DFT results

r2SCAN run on monoclinic Hf5CN4(100) surface in C2/m, No. 12, 4.6 Å thin film finished: WF = 4.30 eV
PBEsol run on orthorhombic AgCu2AuSn2(010) surface in Cmcm, No. 63, 18.9 Å thin film finished: WF = 4.57 eV
SOGGA run on BaPtNiAl5 in Imm2, (010) surface, 14.4 Å film finished: WF = 3.38 eV
PBEsol run on Zn3In, slab cut parallel to the (001) plane, t ≈ 8 Å, outermost In atoms replaced with Al finished: WF = 4.18 eV
HISS run on tetragonal SrRhGe3(100) surface in I4mm, No. 107, 8.8 Å thin film finished: WF = 3.83 eV
r2SCAN run on Mn2Ge in I4/mmm, (001) surface, 6.1 Å film (remark: doubtful) finished: WF = 4.32 eV
HISS run on tetragonal V3Mo2Rh(101) surface in P4/mmm, No. 123, 11.5 Å thin film finished: WF = 3.58 eV
HSE06 run on tetragonal HfNi2Cu(100) surface in I4/mmm, No. 139, 7.5 Å thin film finished: WF = 4.02 eV
r2SCAN run on Ti2Ni2Ga in P4/mbm, (101) surface, 9.6 Å film finished: WF = 3.62 eV
r2SCAN run on Mg3In2Ga, (010) film, about 14 Å thick ({110} on the underlying tetragonal axes), with Ge for the outermost Ga finished: WF = 3.78 eV
r2SCAN run on Zr4CuC2N in R-3m, (11-20) surface, 8.2 Å film finished: WF = 3.00 eV
LDA run on orthorhombic Ti3Ge(110) surface in Cmcm, No. 63, 10.0 Å thin film finished: WF = 3.49 eV
r2SCAN run on tetragonal Rh2Zn(001) surface in I4/mmm, No. 139, 10.9 Å thin film finished: WF = 5.10 eV
MS1 run on RuSnSe, slab cut parallel to the (010) plane, ~9 Å thick, indexed on the ordered crystal's axes finished: WF = 4.44 eV
LDA run on pyrite-type GeN2(110) surface, 8.3 Å thin film finished: WF = 5.31 eV
PBEsol run on monoclinic Ba2Cu2BiS5(010) surface in C2/m, No. 12, 4.0 Å thin film finished: WF = 4.33 eV
HSE06 run on cubic V(111) surface in Im-3m, No. 229, 12.0 Å thin film finished: WF = 3.93 eV [measured: V (Im-3m): work function 4.12 eV (thermionic)]
r2SCAN run on tetragonal Pt4PdZn5(110) surface in P4/mmm, No. 123, 6.0 Å thin film finished: WF = 4.77 eV
PBEsol run on L12 Ni3Sn in Pm-3m, (111) surface, 8.5 Å film finished: WF = 4.76 eV
r2SCAN run on tetragonal Nb5Cr4Fe(110) surface in P4/mmm, No. 123, 4.3 Å thin film finished: WF = 4.39 eV
LDA run on Ba5CaMg4 in P4/mmm, (101) surface, 16.7 Å film finished: WF = 1.47 eV
optB86b-vdW run on hexagonal MgGa2(0001) surface in P63/mmc, No. 194, 13.6 Å thin film finished: WF = 4.55 eV
HSE06 run on tetragonal LaAg4Al2(100) surface in I4/mmm, No. 139, 7.0 Å thin film finished: WF = 3.74 eV
PBEsol run on orthorhombic Ba2SnBi2(001) surface in Immm, No. 71, 15.3 Å thin film finished: WF = 1.42 eV
r2SCAN run on monoclinic NbPt2Pd6(001) surface in C2/m, No. 12, 11.8 Å thin film finished: WF = 4.94 eV
rev-vdW-DF2 run on La4Sc, slab cut parallel to the (110) plane, ~8 Å thick ({100} of the parent cubic lattice) finished: WF = 3.11 eV
r2SCAN run on rhombohedral AgCu8(0001) surface in R-3, No. 148, 18.8 Å thin film finished: WF = 4.79 eV
PBEsol run on monoclinic Na6MgSn2(010) surface in C2/m, No. 12, 10.9 Å thin film finished: WF = 3.27 eV
r2SCAN run on Zr2TiAl3 in P63/mmc, (10-10) surface, 14.0 Å film finished: WF = 3.87 eV
r2SCAN run on orthorhombic Y3GeC(100) surface in Cmcm, No. 63, 7.4 Å thin film (remark: doubtful: the cells may differ in a second way, such as a distortion that only some of them made, so their differences needn't come from the stated change) finished: WF = 2.67 eV
LDA run on hexagonal PdS(11-20) surface in P63/mmc, No. 194, 9.0 Å thin film finished: WF = 5.33 eV
rev-vdW-DF2 run on tetragonal Sc2Pd2Sn(100) surface in P4/mbm, No. 127, 15.0 Å thin film finished: WF = 3.72 eV